First-principles data

GGA-PBEsol gives Cl-doped Σ11 (113)[11̄0] symmetric tilt grain boundary in fcc Cu (A = 0.85 nm² per solute) (remark: the same calculation in r2SCAN missed its lab check) a segregation energy from a substitutional site in bulk Cu (negative if bound) (most stable site) of -0.46 eV.